First-principles data

| Formula | Space group | System | Functional | Remark | Substitutional energy [eV] |
|---|---|---|---|---|---|
| intermetallic TbGa6 | P4/nbm | Al-for-Ga substitution (Al_Ga) (5-fold site), site fraction 1/24 | PET-OMat-S (machine-learned potential) | - | 0.19 |
| Y2Hf3Zn2 | R3m | Cd substituting for Zn (next to 4 Hf, 4 Y and 3 Zn), 1 in 8 | HSE06 hybrid DFT | doubtful: it includes the strain energy of another functional's geometry | 0.27 |
| Ta2Pd9Te | P4/mmm | V substituting for Ta, 1 in 4 | r2SCAN meta-GGA | - | 0.45 |
| intermetallic ScTiPd6 | P4/mmm | Ag-for-Pd substitution (Ag_Pd) (next to 8 Pd and 4 Ti), site fraction 1/24 | r2SCAN meta-GGA | doubtful | 0.51 |
| antiperovskite Ca3SnO | Pm-3m | C-for-O substitution (C_O), site fraction 1/8 | TM | doubtful: it includes the strain energy of another functional's geometry | 7.54 |
| Mg3Ta6O11 | P-3m1 | P substituting for O (next to 4 Ta), 1 in 22 | r2SCAN+rVV10 | - | 6.71 |
| GaAs | P42/mnm | Sn substituting for As, 1 in 16 | r2SCAN+SOC | doubtful: it includes the strain energy of another functional's geometry | 1.84 |
| radium sulfide (RaS2) | C2/c | O-for-S substitution (O_S), site fraction 1/16 | r2SCAN+rVV10 | doubtful: it includes the strain energy of another functional's geometry | -0.34 |
| GaAl6P4As3 | Imm2 | C-for-P substitution (C_P) (site 2 of 2), site fraction 1/8 | HSE06 hybrid DFT | doubtful: it includes the strain energy of another functional's geometry | 2.93 |
| magnesium zinc oxide (MgZn4O5) | Immm | Al-for-Zn substitution (Al_Zn) (site 1 of 2), site fraction 1/20 | r2SCAN meta-GGA | - | -2.08 |
| Sn8Ge7Si | P1 | As-for-Sn substitution (As_Sn) (site 3 of 8), site fraction 1/16 | GGA-PBEsol | - | 0.44 |
| tantalum silicide (Ta2Si) | I4/mcm | Ir-for-Si substitution (Ir_Si), site fraction 1/8 | MACE-MPA-0 (machine-learned potential) | - | 0.39 |
| HfRuCoAl | F-43m | Zn substituting for Al, 1 in 8 | rev-vdW-DF2 | doubtful: it includes the strain energy of another functional's geometry | 1.28 |
| intermetallic WIr2In | P4/mmm | Pb-for-In substitution (Pb_In), site fraction 1/8 | PET-OMat-S (machine-learned potential) | - | 1.62 |
| HfTiS3Se | Cm | N substituting for S (site 6 of 6), 1 in 18 | r2SCAN+D3(BJ) | - | 1.32 |
| Ba2Pd4As3Bi | C222 | Cu-for-Pd substitution (Cu_Pd) (site 2 of 3), site fraction 1/12 | PET-OMAD-S (machine-learned potential) | - | 0.63 |